Formula	Space group	Case	Method	Result	measured
CuF2Hf	P-4	-	DFT (r2SCAN)	density 9.02 g cm⁻³; decomposition energy (negative if stable) 117 meV/atom; cohesion energy 5.50 eV/atom; density of states at the Fermi level 0.21 per eV per atom	-
RhS4V	P41	-	r²SCAN+rVV10	average volume per atom 17.6 A^3/atom	-
F6Hg2Pb	P321	(10-10) surface plane	DFT (r2SCAN)	ionization potential (IP) 6.93 eV	-
MnV11N6	Cm	double counting: following, bands: pbesol, kelvin: 600	PBEsol+DMFT at 600 K	spectral weight on magnetic ions normalised to the total at the poorer edge of the DMFT energy gap, assigned 0 if there is no gap or a broad band sets it 0.00 %	-
TaZn	Pnma	-	DFT (r2SCAN)	formation energy from the elements -0.02 eV/atom	-
SrInRuO5	Fddd	-	DFT (r2SCAN)	average volume per atom 13.0 A^3/atom	-
Cu4Mn3Te	Amm2	-	DFT (r2SCAN)	bulk modulus B_0 93 GPa	-
BeO	Fm-3m	-	DFT (r2SCAN)	formation energy from the elements -2.47 eV/atom	BeO (hexagonal, P63mc): formation enthalpy = -610.9 kJ/mol (293 K)
Co3GePd3Si2	P-62m	-	DFT (r2SCAN)	magnetic moment 0.00 Bohr magnetons per atom	-
BaO12Sr3Tc2Ti2	P4/mmm	-	DFT (r2SCAN)	bulk modulus B_0 188 GPa	-
ClF3Tc	P21/c	-	r²SCAN+rVV10	computed direct gap E_g^dir 1.71 eV	-
FLiMnMoO4	Cc	-	DFT (r2SCAN)	formation energy from the elements -2.37 eV/atom	-
As3CaFe2PSr	Pm	-	DFT (r2SCAN)	average volume per atom 20.6 A^3/atom	-
AlFe3	Pm-3n	-	DFT (r2SCAN)	density 6.57 g cm⁻³; decomposition energy (negative if stable) 81 meV/atom; cohesion energy 4.50 eV/atom; density of states at the Fermi level 0.50 per eV per atom	AlFe3 (Fm-3m): density = 6.7 g/cm³
BBeMg2N6PSi	P1	-	DFT (r2SCAN)	formation energy from the elements -1.17 eV/atom	-
Ga3Si2Ti	Pmma	-	DFT (r2SCAN)	formation energy from the elements -0.24 eV/atom	-